Crystal  Symmetry  Case  Method  Remark  Result
beta-Si3N4  P63/m  Hg on Si's site, net spin 2 μB at charge 0 and 1 μB at charge -1  HISS  such barriers missed their lab check, and real ones can be far lower  classical thermal barrier for hole capture from the 1D configuration-coordinate model, starting charge state -1 0.21 eV; ΔEb for h⁺ capture (Marcus), initial charge state -1 0.09 eV
monoclinic hafnium oxide  P2₁/c  bismuth incorporated on the hafnium sublattice (Bi_Hf), total magnetization (μB): 0 for q = +1, 1 for q = 0  HSE06 hybrid DFT  one charge is never the lowest (negative U); the host also self-traps holes; such barriers missed their lab check, and real ones can be far lower  classical thermal barrier for hole capture from the 1D configuration-coordinate model, starting charge state 0 0.35 eV; ΔEb for h⁺ capture (Marcus), initial charge state 0 0.24 eV
monoclinic IGZO (InGaZnO₄)  P2/m  mercury incorporated on the gallium sublattice (Hg_Ga), ordered-cation model, N↑ − N↓ equivalent to 1 μB at q = 0 and 0 μB at q = -1  HISS  such barriers missed their lab check, and real ones can be far lower  classical thermal barrier for electron capture from the 1D configuration-coordinate model, starting charge state 0 0.64 eV; ΔEb for e⁻ capture (Marcus), initial charge state 0 0.68 eV; classical thermal barrier for hole capture from the 1D configuration-coordinate model, starting charge state -1 0.14 eV; ΔEb for h⁺ capture (Marcus), initial charge state -1 0.10 eV
alpha-quartz SiO2  P3221  vacancy of Si, net spin 0 μB at charge 0 and 1 μB at charge -1, in a metastable form at charge -1  r2SCAN meta-GGA  a lower electronic state was found; one charge is never the lowest (negative U); one vibration describes it poorly; such barriers missed their lab check, and real ones can be far lower  classical thermal barrier for hole capture from the 1D configuration-coordinate model, starting charge state -1 0.11 eV
silicon (Si)  -  hafnium in an interstitial position (Hfᵢ), total magnetization (μB): 2 for q = +2, 3 for q = +1  DD-r2SCAN  the spin is unsure; from an extrapolated curve; such barriers missed their lab check, and real ones can be far lower  classical thermal barrier for hole capture from the 1D configuration-coordinate model, starting charge state +1 0.15 eV
β-gallium oxide  -  gallium monovacancy (V_Ga), Ga site with 4 O ligands, mean bond length 1.84 Å, net spin moment 2 μB when the charge is -1 and 1 μB when it is -2, metastable geometry at charge -2  HSE06 hybrid DFT  one charge is never the lowest (negative U); the carrier changes its orbital on the way; the host also self-traps holes; from an extrapolated curve; such barriers missed their lab check, and real ones can be far lower  classical thermal barrier for hole capture from the 1D configuration-coordinate model, starting charge state -2 0.24 eV
4H-SiC  P63mc  S on C's site, on the hexagonal site of C, net spin 0 μB at charge +2 and 1 μB at charge +1  HSE06 hybrid DFT  such barriers missed their lab check, and real ones can be far lower  classical thermal barrier for hole capture from the 1D configuration-coordinate model, starting charge state +1 1.44 eV
wurtzite GaN  P63mc  N on Ga's site, net spin 0 μB at charge 0 and 1 μB at charge -1, in a metastable form at charge 0  r2SCAN meta-GGA  from an extrapolated curve; such barriers missed their lab check, and real ones can be far lower  classical thermal barrier for hole capture from the 1D configuration-coordinate model, starting charge state -1 0.45 eV